Calculated properties

Crystal & Space group & System & Theory & Result \\
\hline
Ni2Au2Sn3 & Amm2 & - & PET-OMat-S (machine-learned potential) & bulk modulus B 86 GPa \\
Zr2Sc4FeAs2 & Amm2 & - & r2SCAN meta-GGA & V/N 19.7 Å3/atom \\
Fe5Ni6Al & Immm & +1.5% uniaxial strain along [001] & HSE06 hybrid DFT & DOS within ~0.4 eV of EF 0.277 states/eV per atom; spin polarization P close to the Fermi level -23.43 %; largest local magnetic moment (spin contribution) 3.351 μB \\
ZrPt2Se6 & C2/m & (001) plane strained biaxially by -1.2% & GW (G0W0@HSE06) & calculated energy gap 1.28 eV \\